Computed values

[PBE0-D3(BJ)/SMD//B3LYP-D4] HF-induced Si–Si bond breaking in water at a SiF₂-Si edge position of the H-passivated Si10 cage mimicking Si(100), plus 3 explicit H2O, etchant conc. 1 M, proceeding associatively (remark: this method missed its lab check; B3LYP-D4 and ωB97M-V disagree, so the saddle may be misplaced): overall free-energy barrier ΔG‡ (25 °C, largest climb from the reactants or any earlier minimum) = 66.5 kJ mol⁻¹, log10 of the per-bond transition state theory rate in s⁻¹ at 25 °C in 1 M etchant = 1.1
[ωB97M-V/SMD//B3LYP-D4] aqueous oxidation of the Si-Si bond of Si(SiH3)F2-SiH3 (a cluster model of silicon) by H2O2 with F⁻, 3 extra explicit H2O, preassociated etchant at 1 mol/L, multistep oxidation (remark: this method missed its lab check): effective activation Gibbs energy at 25 °C (maximum rise above the lowest preceding minimum, reactants and off-path minima included) = 54.5 kJ mol⁻¹, log10 of the per-bond transition state theory rate in s⁻¹ at 25 °C with 1 M preformed etchant complex = 3.2
[DLPNO-CCSD(T)/CBS//B3LYP-D4 plus ωB97M-V/SMD solvation] the aqueous cleavage of the Si-H bond of Si(OH)2F-H by F⁻, 3 further explicit waters, etchant at 1 mol/L, associative path (remark: this method missed its lab check): overall free-energy barrier ΔG‡ (25 °C, largest climb from the reactants or any earlier minimum) = 82.6 kJ mol⁻¹, log10 of the per-bond transition state theory rate in s⁻¹ at 25 °C in 1 M etchant = -1.7
[r²SCAN-D4/SMD//B3LYP-D4] Hf–N bond cleavage in Hf(OH)₃-NH₂ (a cluster model of an oxidized hafnium nitride surface) by HCl in aqueous solution, 3 additional explicit water molecules, 1 M preassociated etchant, incoming ligand binds to the metal first (remark: this method missed its lab check; the metal has fewer neighbors than in many solids, so may react far more easily than its film; the metal may hold too few waters; ωB97M-V's barriers on metals are below measured ones): overall free-energy barrier ΔG‡ (25 °C, largest climb from the reactants or any earlier minimum) = 60.1 kJ mol⁻¹, log10 of the per-bond transition state theory rate in s⁻¹ at 25 °C with 1 M preformed etchant complex = 2.3
[PBE0-D3(BJ)/SMD//B3LYP-D4] aqueous cleavage of the Al-O bond of Al(OH)2(H2O)-OSi(OH)3 (a cluster model of a silicate of Al) by HF2⁻ with NH4⁺, 3 additional explicit water molecules, 1 M preassociated etchant, incoming ligand binds to the metal first (remark: this method missed its lab check; the metal has fewer neighbors than in many solids, so may react far more easily than its film; the metal may hold too few waters; ωB97M-V's barriers on metals are below measured ones; forms with a further bridge, which can be much lower, were left out): overall free-energy barrier ΔG‡ (25 °C, largest climb from the reactants or any earlier minimum) = 60.1 kJ mol⁻¹, log10 of the per-bond transition state theory rate in s⁻¹ at 25 °C with 1 M preformed etchant complex = 2.3
[ωB97M-V/C-PCM//B3LYP-D4] HF attack on a SiH₂(OH)-Ge(SiH₃)₃ cluster representing SiGe with Si–Ge bond rupture in aqueous medium, plus 3 explicit H2O, etchant conc. 1 M, proceeding associatively (remark: this method missed its lab check; ωB97M-V's barriers for Ge and SiGe are far above those from measured etch rates): overall free-energy barrier ΔG‡ (25 °C, largest climb from the reactants or any earlier minimum) = 66.2 kJ mol⁻¹, log10 of the per-bond transition state theory rate in s⁻¹ at 25 °C in 1 M etchant = 1.2
[DLPNO-CCSD(T)/CBS//B3LYP-D4 plus ωB97M-V/SMD solvation] aqueous cleavage of the Si-C bond of Si(OH)3-CH2Cl (a cluster model of a low-k film, as made or after a plasma) by F⁻, plus 3 explicit H2O, etchant conc. 1 M, proceeding associatively (remark: this method missed its lab check): overall free-energy barrier ΔG‡ (25 °C, largest climb from the reactants or any earlier minimum) = 123.1 kJ mol⁻¹, log10 of the per-bond transition state theory rate in s⁻¹ at 25 °C in 1 M etchant = -8.8
[ωB97M-V/C-PCM//B3LYP-D4] Si-N bond breaking by aqueous N(CH₃)₄⁺/OH⁻ etchant in the Si nitride model cluster SiF₃-N(SiH₃)₂, associative mechanism, not the lowest pathway located, 3 additional explicit waters, preformed etchant complex at 1 mol/L (remark: this method missed its lab check; rough, as a constrained structure stands in for a saddle; ωB97M-V's Si-N barriers are far below those from measured etch rates): overall free-energy barrier ΔG‡ (25 °C, largest climb from the reactants or any earlier minimum) = 90.5 kJ mol⁻¹